ZrRu6P4 (P-6m2), neutral P vacancy (6-fold site), 33-atom cell, from the pure elements; HSE (remark: doubtful: it includes the strain energy of another functional's geometry); formation energy 5.0 eV
AlPt₂Y (P6₃/mmc), (10-10) slab, 11.2 Å film; MACE-MPA-0 (machine-learned potential); surface formation energy 1.7 J m-2
InTi₃, (10-10)-oriented slab, about 10 Å thick, with Sn for the outermost In; GGA-PBEsol; vacuum work function 4.3 eV
Al₂InIr₂NiTi₃ (Amm2); r²SCAN; enthalpy of formation -0.8 eV atom⁻¹
TiAu9 (C2/m); PET-OMat-S (machine-learned potential) (remark: without LO-TO splitting); ω_max(Γ) 188 cm-1
Al₄Cu₇Ga (P-1), (001) slab, 19.0 Å film; GGA-PBEsol; mean density of states in a window of roughly ±0.2 eV centred on E_F 0.293 states/eV per atom
Al₂GaP₃ (Cc); HSE; enthalpy of formation -0.7 eV atom⁻¹
Ge₂PbSi (Amm2); WC; mean density of states in a window of roughly ±0.4 eV centred on E_F 0.115 states/eV per atom
AuMg₄PdPt₂ (R-3m), (10-10) slab, 5.2 Å film; HSE (remark: doubtful: it includes the strain energy of another functional's geometry); surface formation energy 1.3 J m-2
HfTe₆Ti₂ (P-31m), nanosheet, 4 layers; SCAN+rVV10 (remark: doubtful); vacuum work function 5.0 eV
L21 Co₂MnSn, Rh_Co, 1 in 16; optPBE-vdW; mean density of states in a window of roughly ±0.4 eV centred on E_F 0.418 states/eV per atom; total spin moment per cell 40.1 μB; largest atomic spin magnetic moment 3.166 μB
BaPdRhSb₂, (100)-oriented slab, about 9 Å thick (on the ordered crystal's own axes), with Ni for the outermost Rh; LDA (remark: doubtful); mean density of states in a window of roughly ±0.2 eV centred on E_F 0.616 states/eV per atom
AsAuTe (C2/m), (001) slab, 13.1 Å film; r²SCAN; mean distance to the closest neighbouring atom 2.555 Å; film thickness (nucleus to nucleus) 11.82 Å; shortest nearest-neighbor distance 2.478 Å
GeZr₂ (P31m), V_Zr⁰ (11-fold site), 27-atom cell, Ge-rich; GGA-PBEsol; formation energy 2.5 eV
GaNY₃ (R-3m), Al_Ga, 1 in 7; GGA-PBEsol; ΔE_sub 0.3 eV
Cu₂HgS₂SiTe₂ (C2), Zn_Cu, 1 in 8; r²SCAN (remark: doubtful); ΔE_sub 0.1 eV